DFT results

Q: What does rev-vdW-DF2 give for the surface reaction IrF₆_ads → IrF₅_ads + F_ads on Ir(211) with 7.3 × 10¹⁴ cm⁻² of preadsorbed CO (1.09 nm² surface supercell) (remark: the layer has a lower arrangement that the search missed; the barrier may be too high, as the path starts above the reactants' lowest state; the layer rearranges into a higher form than its reference, and a lower one may exist)?
A: The Ir-F distance in the transition state (breaking bond) is 2.61 Å, the magnitude of the transition state's imaginary frequency (rigid slab) is 108 cm-1, the net Bader charge on the adsorbate in the transition state is -1.42 e and the zero-point correction to the forward barrier is -0.01 eV.

Task: estimate the PBEsol on HSE06 geometries result for Sn on Al's site in wurtzite AlN in P63mc (charge 0, spin 1/2, about Cs symmetry, nucleus: Al with 4 N at 1.89 to 1.90 Å, 5.22 Å from the atom with the most spin) (remark: this charge is never the stable one).
Answer: quadrupole coupling eQVzz/h of ²⁷Al 1.76 MHz and net spin on the atom (in its Voronoi cell) 0.003 electrons

Q: What does r²SCAN ΔSCF on r²SCAN+rVV10 geometries give for a C atom (bonded to 3 F and C; one of 2 alike) of intact adsorbed hexafluoroacetylacetone (enol) on clean In₂O₃(111) (bixbyite, space group Ia-3) (adsorption density 0.56 nm⁻²) (remark: not checked against measurements)?
A: The core-level C 1s binding-energy shift (relative to C bonded to 3 F and C in gaseous Hhfac, a mean over 2 such atoms) is -1.96 eV, the initial-state part of the C 1s shift (relative to C bonded to 3 F and C in gaseous Hhfac, a mean over 2 such atoms) is -0.83 eV and the final-state (screening) part of the C 1s shift (relative to C bonded to 3 F and C in gaseous Hhfac, a mean over 2 such atoms) is -1.13 eV.

Task: estimate the harmonic transition-state theory on RPBE//rev-vdW-DF2 result for the reaction H2* → 2 H* on Al-terminated γ-TiAl(110) precovered with 8.8 H per nm² (1.37 nm² surface supercell).
Answer: log10 of the forward rate constant in s⁻¹ (200 °C) -0.7, log10 of the forward rate constant in s⁻¹ (300 °C) 1.1, log10 of the forward rate constant in s⁻¹ (400 °C) 2.4, log10 of the backward rate constant in s⁻¹ (300 °C, per site at unit coverages) 2.6 and log10 of the reaction probability per collision from the gas (300 °C, if the layer doesn't block it) -9.8

Task: estimate the hybrid DFT (HSE06) result for La-for-Hf substitution in a monoclinic HfO₂(010) stack with Mo(110) electrodes on both sides (5.4 angstrom from the electrode's outer atomic plane at interface no. 1, inside monoclinic HfO₂, bonding partners 7 O, 9.4×10¹³ per square centimetre) (remark: one site in one model; a hybrid's energy for a metal is a doubtful reference; not checked against measurements).
Answer: formation energy at the electrode's Fermi level (against double hcp La and hcp Hf) 0.93 eV

Task: estimate the PBEsol at r²SCAN's lattice result for B on Ga's site next to a vacancy of Ga in wurtzite GaN in P63mc (charge -1, C1 symmetry).
Answer: mean distance from B to 2 N neighbours (for the defect's B) 1.613 Å

Task: estimate the hybrid DFT (HSE06) result for near-interface V_Si in a SiO₂/Si₀.₇₅Ge₀.₂₅(110) stack (Si₀.₇₅Ge₀.₂₅ strained to Si) (8.7 Å into the Si₀.₇₅Ge₀.₂₅ from interface 1, site bonded to 4 Si) (remark: one site in one model; one charge is only metastable; a nearby site is lower; a lower state of another sort isn't counted; not converged with the cell's size; this method missed its lab check).
Answer: transition level above valence band of amorphous SiO2 (+1/0) 3.57 eV and transition level below conduction band of amorphous SiO2 (+1/0) 3.90 eV

Task: estimate the harmonic transition-state theory on optB88-vdW//rev-vdW-DF2 result for NH₃* + F* → NH₂* + HF* over Si/Ti-terminated C54-TiSi₂(131), axes labelled so that a < b < c (remark: the same calculation in rev-vdW-DF2 missed its lab check on barriers).
Answer: log10 of the forward rate constant in s⁻¹ (200 °C, per site at unit coverages) -6.0, log10 of the forward rate constant in s⁻¹ (300 °C, per site at unit coverages) -2.7, log10 of the forward rate constant in s⁻¹ (400 °C, per site at unit coverages) -0.3 and log10 of the backward rate constant in s⁻¹ (300 °C, per site at unit coverages) 11.8

Q: What does harmonic transition-state theory on RPBE//rev-vdW-DF2 give for the SiCl₃F* → SiCl₂F* + Cl* step on ZrSi₂(021) with Si termination and axes c < a < b (remark: DFT didn't follow the whole path)?
A: The log10 of the backward rate constant in s⁻¹ (300 °C, per site at unit coverages) is -2.2 and the log10 of the reaction probability per collision from the gas (300 °C) is -11.6.

Task: estimate the ωB97X-D3(BJ) result for the reactant complex of the gas-phase ligand exchange Cu(P(CH3)3)(acac) + Si2H6 → CuH(P(CH3)3) + CH3C(O)CHC(CH3)OSiH2SiH3 (singlet; acac: acetylacetonate).
Answer: Cu-O distance (bond that the reaction breaks) 2.00 Å, Cu-O Mayer bond order (bond that the reaction breaks) 0.76, Si-H distance (bond that the reaction breaks) 1.49 Å, Si-H Mayer bond order (bond that the reaction breaks) 0.89, Cu-H distance (bond that the reaction forms) 2.19 Å and Cu-H Mayer bond order (bond that the reaction forms) 0.06

Q: What does HSE06//r²SCAN+rVV10 give for the reaction HCl(g) → Cl(surface) + 1/2 H2(g) on initially bare Si(111), with adatoms and rest atoms (2×2), after adsorbing 10.4 Cl per nm² (1.53 nm² cell) (remark: r2SCAN+rVV10 missed its lab check on metals; a rebuilt layer, which a real surface needn't reach)?
A: The mean reaction energy (from zero up to this coverage) is -1.34 eV.

Task: estimate the r²SCAN ΔSCF result for an O atom (neighbours Ga at 1.85 Å (which has 4 O), Ga at 1.86 Å (4 O), Zn at 1.99 Å (4 O)) in non-crystalline Ga-Zn oxide of metal composition Ga:Zn = 2:1 (melt-quench model no. 8, without defects) (remark: not checked against measurements; a learned potential made the glass).
Answer: core-level O 1s binding-energy shift (relative to its element's mean in the defect-free film) 0.09 eV

Q: What does HSE06 on r²SCAN geometries give for an O atom (bonded to 2 In, 1 Ga and 1 Zn at 1.97 to 2.17 Å) in amorphous In-Ga-Zn oxide (In:Ga:Zn = 1:2:1) (defect-free, quenched sample 8) (remark: such values missed their lab check; a learned potential made the glass)?
A: The quadrupole coupling C_Q of ¹⁷O is 2.48 MHz.

Q: What does RPBE on r²SCAN geometries give for Re migration by the vacancy mechanism in Ni2Al3 in P-3m1 (on Al's site, paired with a vacancy of Al) (remark: the same calculation in r2SCAN missed its lab check)?
A: The activation energy of diffusion at a fixed vacancy concentration is 1.04 eV.

Task: estimate the r²SCAN on HSE06 geometries result for silicon-site mercury in α-quartz SiO₂ in #154 (charge -1, spin 1/2, about C2 symmetry, nucleus: Si with 4 O at 1.58 to 1.64 Å, 3.38 Å from the atom with the most spin, mean of 2 alike).
Answer: net spin on the atom (in its Voronoi cell) 0.002 electrons

Q: What does r²SCAN+rVV10//rev-vdW-DF2 give for AlCp adsorbed on Al-terminated NiAl(100) (remark: the same calculation in rev-vdW-DF2 missed its lab check; an adsorbate's ring lies on the surface, and has nearly left its metal)?
A: The formation energy (against AlCp(g)) is -2.79 eV and the formation energy (against Al(s), CH4(g) and H2(g)) is 4.96 eV.